Calculated properties

crystal	symmetry	system	theory	remark	result
Ti2CN4	P-3m1	on the lattice of Hf2CN4	r2SCAN meta-GGA	-	calculated band gap 1.0 eV
strontium scandium antimonide (SrScSb)	P4/nmm	-	DFT (PBEsol)	doubtful	electron-phonon resistivity at 300 K 109 micro-ohm cm
Ge6Se2Te3S	C2	on the lattice of Sn6Se2Te3S	DFT (PBEsol)	-	lowest Γ-point phonon frequency excluding acoustic modes (imaginary reported as negative) -87.51 cm-1
Ta4TiW5 intermetallic	P4/mmm	-	DFT (PBEsol)	-	average volume per atom 16 Å³ per atom
copper thallium oxide (CuTlO2)	R-3m	-	BEEF-vdW	without LO-TO splitting	top zone-centre optical mode 568 cm-1
ordered Cs0.5Rb0.5LaO2	P-6m2	+3% biaxial strain in the (0001) plane	r2SCAN+D3(BJ)	-	total (electronic + ionic) dielectric constant 23
TiCoCuIn intermetallic	F-43m	-	AM05	-	average volume per atom 14 Å³ per atom
ZnAt2	P42/nmc	-	HSE06+D3	-	calculated minimum vertical band gap 2.257 eV
PtAl3 intermetallic	P63/mmc	-	DFT (PBEsol)	-	heat of formation -0.5 eV/atom
LaCu2SiAs	I4mm	-	BLYP	-	mean density of states in a window of roughly ±0.2 eV centred on E_F 0.344 states/eV per atom
Ta2NiAl3 intermetallic	P63/mmc	-	DFT (PBEsol)	without LO-TO splitting	top zone-centre optical mode 553 cm-1
CaPdO3	R-3	-	DFT (PBEsol)	-	total (electronic + ionic) dielectric constant 12